Calculated properties

DFT (PBEsol) run on MgO(111) hydroxylated to 13.1 bridging OH per nm², band of the bend of OH bonded to three Mg (the highest in wavenumber of 4 such; one mode per cell) at the reacting site after the step O-H* + Hf(NMe2)4 → O-Hf(NMe2)3* + HNMe2, 0.9 nm² cell (remark: not checked against measurements; the product may have lower forms; rough, from few k-points) finished: IIR per cell (in-plane, x + y) = 9.8 km/mol
r2SCAN+rVV10 run on bare beta-Si3N4 (0001), band of the antisymmetric C-H stretch of CH3 bonded to N (the highest in wavenumber of 3 such; one mode per cell) at the reacting site after the step SiMe3(NMe2) → SiMe3* + NMe2*, 1.5 nm² cell (remark: not checked against measurements; the product may have lower forms) finished: infrared band strength per cell for out-of-plane polarisation = 0.3 km/mol
rev-vdW-DF2 run on hydroxylated monoclinic HfO2(-111), with 2.3 terminal OH and 2.3 bridging OH per nm², band of the skeletal bend at C bonded to Mo and O (mixed with the skeletal bend at Mo bonded to five C and O; skeletal bend at O bonded to C and Hf; the 4th highest in wavenumber of 4 such; one mode per cell) at the reacting site after the step Mo(CO)6 → Mo(CO)5* + CO, 1.3 nm² cell (remark: not checked against measurements; the product may have lower forms) finished: infrared band strength per cell for out-of-plane polarisation = 0.1 km/mol
DFT (PBEsol) run on Si(100)-(2×1) with coadsorbed NH2 and H (one pair per dimer, all NH2 along one edge of the dimer row), band of the Si-N stretch of NH2 bonded to Si (2 modes per cell) at the reacting site after the step N-H* + HfCl4 → N-HfCl3* + HCl, 1.2 nm² cell (remark: not checked against measurements; the product may have lower forms) finished: infrared band strength per cell for out-of-plane polarisation = 4.8 km/mol
r2SCAN+rVV10 run on adsorbate-free Rh(111), band of the antisymmetric Mo-O stretch of O bonded to Mo and Rh (one mode per cell) at the reacting site after the step MoO2Cl2 → MoO2Cl* + Cl*, 1.0 nm² cell (remark: not checked against measurements; the product may have lower forms) finished: infrared band strength per cell for out-of-plane polarisation = 0.0 km/mol
DFT (PBEsol) run on hydroxylated α-Al2O3(0001), with 15.3 bridging OH per nm², band of the antisymmetric deformation of CH3 bonded to Si (4 modes per cell) at the reacting site after the step O-H* + O-SiMe2(NMe2)* → (O)2SiMe2* + HNMe2 (earlier: SiMe2(NMe2)2 binds at O-H and loses NMe2 as HNMe2), 1.4 nm² cell (remark: not checked against measurements; the product may have lower forms) finished: infrared band strength per cell for out-of-plane polarisation = 2.9 km/mol
DFT (PBEsol) run on adsorbate-free Mo(110), band of the C-H stretch of CH3 bonded to Mo and Si (the highest in wavenumber of 3 such; 2 modes per cell) at the reacting site after the step SiHMe3 → SiMe3* + H*, 1.1 nm² cell (remark: not checked against measurements; the product may have lower forms) finished: infrared band strength per cell for out-of-plane polarisation = 2.9 km/mol
DFT (PBEsol) run on α-cristobalite SiO2(101) with 4.9 single silanols per nm², band of the skeletal bend at CH bonded to two C and Ru (mixed with the bend of CH bonded to two C and Ru; skeletal bend at Ru bonded to five C and two O; the higher in wavenumber of 2 such; one mode per cell) at the reacting site before the step O-Ru(C5H5)* + H2O + H2O → O-Ru(OH)* + CpH + H2O (earlier: RuCp2 binds at O-H and loses Cp as CpH), 1.6 nm² cell (remark: not checked against measurements; rough, from few k-points) finished: IIR per cell (in-plane, x + y) = 14 km/mol
DFT (PBEsol) run on adsorbate-free anatase TiO2(101), band of the Mo-O stretch of O bonded to Mo (one mode per cell) at the reacting site after the step MoO2Cl2 → MoO2Cl* + Cl*, 1.2 nm² cell (remark: not checked against measurements; the product may have lower forms) finished: infrared band strength per cell for out-of-plane polarisation = 50 km/mol
r2SCAN+rVV10 run on adsorbate-free Pt(111), band of the Mo-O stretch of O bonded to Mo (one mode per cell) at the reacting site after the step MoO2Cl2 → MoO2Cl* + Cl*, 1.1 nm² cell (remark: not checked against measurements; the product may have lower forms) finished: infrared band strength per cell for out-of-plane polarisation = 22 km/mol
rev-vdW-DF2 run on hydroxylated (-111) face of monoclinic-phase ZrO2 with bridge-bonded OH at an areal density of 4.5 nm⁻², band of the O-H stretch of weakly hydrogen-bonded OH bonded to Zr (one mode per cell) at the reacting site after the step O-HfCl3* + H2O → O-HfCl2(OH)* + HCl (earlier: HfCl4 binds at O-H and loses Cl as HCl), 1.3 nm² cell (remark: not checked against measurements; the product may have lower forms) finished: infrared band strength per cell for out-of-plane polarisation = 16 km/mol
r2SCAN+rVV10 run on amorphous InGaZnO4 with a surface OH density of 6.9 nm⁻², band of the Ga-O stretch of OH bonded to two Ga (the higher in wavenumber of 2 such; one mode per cell) at the reacting site after the step O-GaMe2* + H2O → O-GaMe(OH)* + CH4 (earlier: GaMe3 binds at O-H and loses Me as CH4), 1.2 nm² cell (remark: not checked against measurements; one small patch, and a learned potential made the glass; the product may have lower forms) finished: infrared band strength per cell for out-of-plane polarisation = 0.5 km/mol
rev-vdW-DF2 run on bare Al(111), band of the antisymmetric deformation of CH3 bonded to N (4 modes per cell) at the reacting site before the step SiMe3* → SiMe2* + Me* (earlier: SiMe3(NMe2) dissociates at its bond to NMe2), 1.1 nm² cell (remark: not checked against measurements) finished: infrared band strength per cell for out-of-plane polarisation = 4.6 km/mol
r2SCAN+rVV10 run on one-third dissociated H2S monolayer on zinc-blende ZnS(110) (one molecule per surface Zn, fragments SH and H), band of the bend of SH bonded to Si and Zn (the lower in wavenumber of 2 such; one mode per cell) at the reacting site after the step S-H* + SiMe3(NMe2) → S-SiMe3* + HNMe2, 1.2 nm² cell (remark: not checked against measurements; the product may have lower forms) finished: infrared band strength per cell for out-of-plane polarisation = 0.3 km/mol
r2SCAN+rVV10 run on adsorbate-free Ru(0001), band of the antisymmetric Ti-Cl stretch of Cl bonded to Ru and Ti (one mode per cell) at the reacting site after the step TiCl4 → TiCl3* + Cl*, 1.0 nm² cell (remark: not checked against measurements; the product may have lower forms) finished: infrared band strength per cell for out-of-plane polarisation = 0.0 km/mol
DFT (PBEsol) run on bare GaN(10-10), band of the skeletal bend at N bonded to two C and Ga (mixed with the Ga-N stretch of N bonded to two C and Ga; skeletal bend at Ga bonded to four N; one mode per cell) at the reacting site after the step SiMe3(NMe2) → SiMe3* + NMe2*, 1.0 nm² cell (remark: not checked against measurements; the product may have lower forms; rough, from few k-points) finished: IIR per cell (in-plane, x + y) = 14 km/mol
DFT (PBEsol) run on Ge(100)-(2×1), with one OH and one H on each dimer, and every OH on the same side of the row, band of the skeletal bend at Mo bonded to Cl and three O (mixed with the skeletal bend at Ge bonded to three Ge and O; the lower in wavenumber of 2 such; one mode per cell) at the reacting site after the step O-H* + MoO2Cl2 → O-MoO2Cl* + HCl, 1.3 nm² cell (remark: not checked against measurements; the product may have lower forms; rough, from few k-points) finished: IIR per cell (in-plane, x + y) = 7.6 km/mol
DFT (PBEsol) run on adsorbate-free Ir(111), band of the C-H stretch of CH bonded to two C and Ir (the higher in wavenumber of 2 such; 4 modes per cell) at the reacting site after the step RuCp2 → Ru(C5H5)* + C5H5*, 1.0 nm² cell (remark: not checked against measurements; the product may have lower forms) finished: infrared band strength per cell for out-of-plane polarisation = 1.4 km/mol